DFT results

| crystal | symmetry | method | max. atomic spin moment ms [Bohr magnetons] | experiment |
|---|---|---|---|---|
| Mn5InO7 | P63/mmc | r2SCAN | 4.460 | - |
| cubic WNiBa2O6 | #225 | r2SCAN | 1.667 | ordered moment = 2.3 μB (perovskite, for Ni, neutron diffraction) |
| triclinic FeCu3Ag4F12 | #2 | r2SCAN | 4.240 | - |
| orthorhombic MnCd2OF4 | #63 | PBE+U | 4.670 | - |